DFT results

When InSbTe3 in P3m1, no. 156 is calculated with rVV10, the V/N is 33.7 Å3/atom. We ran PET-MAD-S 1.6 (machine-learned potential) on Ru3In2B2 in Cmmm, no. 65 (remark: without LO-TO splitting) and found that its highest-frequency Γ mode without LO–TO splitting is 798 cm^-1. We ran r2SCAN meta-GGA on Au9CuAg2 in Cmmm (at 8 GPa) and found that its largest Cu–ligand distance in the first coordination shell is 2.810 angstrom and its relative volume change is -4.697 %. We ran r2SCAN meta-GGA on Cd2FeHgTe4 in Pmm2, no. 25 (+1.5% uniaxial deformation along [010]) and found that its net spin moment is 0.00 Bohr magnetons per atom. We ran r²SCAN+rVV10 on Nb4MnCrB4 in P4/m, no. 83 and found that its V/N is 11.3 Å3/atom. We ran WC on HfPdCoGa in F-43m, no. 216 and found that its net spin moment is 0.12 Bohr magnetons per atom. When TaW4MoC6 in P3m1, no. 156 is calculated with PET-MAD-S 1.6 (machine-learned potential) (remark: without LO-TO splitting), the highest-frequency Γ mode without LO–TO splitting is 674 cm^-1. When Nb5Te4 in I4/m (+3% uniaxial strain along [001]) is calculated with r2SCAN meta-GGA (remark: doubtful), the total energy per atom referenced to zero strain is 2.698 meV atom⁻¹. We ran HISS on CrNb2CN2 in I4/mmm, no. 139 and found that its maximum site-projected spin moment is 2.571 Bohr magnetons. When Hg2Mg3Se3Te2 in Cm is calculated with HSE06 hybrid DFT, the V/N is 30.1 Å3/atom. We ran HSE06 hybrid DFT on CuCd2ScTe4 in Aem2, no. 39 and found that its ΔE relative to the I-42m configuration is 4.990 meV atom⁻¹. When Ta3NbMo2 in I4/mmm, no. 139 ((001) in-plane biaxial strain of -0.5%) is calculated with r2SCAN meta-GGA, the cell length a is 4.565 angstrom, the c is 19.60 angstrom, the volumetric mass density is 13.46 g/cm^3, the mean NN distance is 2.795 angstrom, the shortest Nb nearest-neighbour distance is 2.815 angstrom and the largest Nb–ligand distance in the first coordination shell is 2.821 angstrom. When TlCdSbBr6 in P312 is calculated with r2SCAN meta-GGA, the Debye temperature derived from elastic moduli is 109.5 K. When Mg3Hg3Se2Te4 in P3m1, no. 156 is calculated with MACE-MPA-0 (machine-learned potential), the V/N is 33.3 Å3/atom. We ran PBEsol+SOC on Fe3Zn in Fm-3m and found that its DOS near EF (about ±0.2 eV) is 1.014 states/eV per atom, its maximum site-projected spin moment is 2.280 Bohr magnetons and its largest orbital moment magnitude on any atom is 0.072 Bohr magnetons. When LiO2 in Pnnm, no. 58 is calculated with DFT (PBEsol), the DOS near EF (about ±0.2 eV) is 0.571 states/eV per atom. When MgHfSi2O7 in C2, no. 5 is calculated with DFT (PBEsol), the harmonic mean of the directional hole effective masses is 2.357 m_0 and the median optical transition energy E_med is 10.77 eV. We ran PET-OMat-S (machine-learned potential) on HfTiIr4Zn2 in I-4m2 (+0.8% biaxial strain in the (001) plane) and found that its total energy per atom referenced to zero strain is 1.047 meV atom⁻¹ and its mean biaxial stress (tension positive) is 1.456 GPa. When C10H8Br2Cl2N2Pd in P-1, no. 2 (pressure: 2 GPa) is calculated with sX-LDA, the calculated Eg (direct) is 3.458 eV. When Ni2Cu3 in Immm, no. 71 is calculated with r2SCAN meta-GGA (remark: doubtful), the spin polarisation of the electronic states near the Fermi level is -58.90 %. We ran PET-MAD-S 1.6 (machine-learned potential) on SrAgIn in P-62m, no. 189 and found that its lowest optical phonon frequency at Γ (imaginary shown as negative) is 58.67 cm^-1. When Pt5PbP in P4/mmm, no. 123 is calculated with r²SCAN+rVV10, the V/N is 16.2 Å3/atom. When V6WSi in Pm-3, no. 200 is calculated with HSEsol, the DOS near EF (about ±0.2 eV) is 0.469 states/eV per atom. We ran DFT (PBEsol) on CuCd2AlTe4 in I-42m, no. 121 (remark: doubtful) and found that its orientationally averaged electronic relative permittivity εr,∞ is 9.740 and its directionally averaged long-wavelength refractive index is 3.121. We ran r2SCAN meta-GGA on EuAuBi in P6_3/mmc, no. 194 (fixed EuCuBi cell) and found that its net spin moment is 2.34 Bohr magnetons per atom. We ran HSE12s on Nb2BiS6 in C2/m, no. 12 ((001) in-plane biaxial strain of -1.5%) and found that its calculated band-gap energy is 0.00 eV. We ran rVV10 on PdTa2Te5Se in Cm, no. 8 and found that its DOS near EF (about ±0.2 eV) is 0.241 states/eV per atom. We ran HSE06 hybrid DFT on SrCuSBr in P4/nmm and found that its formation energy is -1.33 eV atom⁻¹. When InAl4As4Sb in I-4m2, no. 119 is calculated with GFN1-xTB (tight binding) (remark: without LO-TO splitting), the highest-frequency Γ mode without LO–TO splitting is 372 cm^-1. When reidite (ZrSiO4) in I41/a is calculated with mBJ, the harmonic mean of the directional hole effective masses is 1.800 m_0. We ran HSE06 hybrid DFT on Hf2VTiO8 in C222, no. 21 and found that its maximum site-projected spin moment is 0.972 Bohr magnetons. When cubic Laves phase ScNi2 (pressure: 10 GPa) is calculated with AM05 (remark: without LO-TO splitting), the highest-frequency Γ mode without LO–TO splitting is 399 cm^-1.